Within ωB97M-V//r2SCAN+rVV10, the reaction O-H* + O-Hf(OH)3* → (O)2Hf(OH)2* + H2O (condensation; following O-H* + HfCl4 → O-HfCl3* + HCl and then O-HfCl3* + H2O → O-HfCl2(OH)* + HCl and then O-HfCl2(OH)* + H2O → O-HfCl(OH)2* + HCl and then O-HfCl(OH)2* + H2O → O-Hf(OH)3* + HCl; the grafted Hf is bonded to one O and two OH of the surface) on hydroxylated α-Al2O3(0001) surface (15.3 bridging OH nm⁻²) (1.37 nm² surface cell) (remark: not checked against measurements; the path ends above the lowest product, and the step's own rise may be far lower) is found to have an effective energy barrier including the desorption step (largest climb from any state to any later state) of 1.72 eV.
The etch step (*O)3Si(CH3) + HF(g) + H2O(g) → (*O)2SiF(CH3) + *OH + H2O(g) (HF breaking the Si-O back bond, with H2O as the proton's relay) on α-cristobalite SiO2(101) with 4.9 Si-CH3 per nm² (1.63 nm² cell) was studied in rev-vdW-DF2//r2SCAN+rVV10 (remark: r2SCAN+rVV10 missed its lab check on barriers; a better way to the gas may need less), where its overall Ea (max. rise from any state to a later one, incl. desorption) equals 1.49 eV.